According to r2SCAN meta-GGA, orthorhombic AlZn₆Mn₂ (Fmmm) has a largest spin moment within a sphere of 3.48 μB.
At the r2SCAN meta-GGA level, Sc3Co2In3 (P-62m) shows a largest spin moment within a sphere of 1.40 μB and a best other order less best altermagnet of -3.1 meV per magnetic atom.
At the r²SCAN+rVV10 level, rhombohedral BiYbBr₆ (R3) shows a largest spin moment within a sphere of 0.79 μB.
At the r²SCAN+U level, Sr(VO)2(AsO4)2 (P212121) shows a largest spin moment within a sphere of 0.76 μB, a mean spin splitting in the top 1 eV of filled states of 0.000 eV, a mean spin splitting in the bottom 1 eV of empty states of 0.00 eV and a best other order less best altermagnet of 0.4 meV per magnetic atom.
At the r2SCAN meta-GGA level, cubic AlNiCoSc (F4̄3m) shows a largest spin moment within a sphere of 1.34 μB.
At the r²SCAN+rVV10 level, monoclinic TcTlH₂Cl₈ (C2/m) shows a largest spin moment within a sphere of 1.78 μB.
At the r2SCAN meta-GGA level, orthorhombic Mn₂YGeN (Cmcm) shows a largest spin moment within a sphere of 2.81 μB and a best other order less best altermagnet of -185 meV per magnetic atom.
At the r²SCAN+U level, ZnNiPdO4 (Imma) shows a largest spin moment within a sphere of 1.68 μB and a best other order less best altermagnet of -9.7 meV per magnetic atom.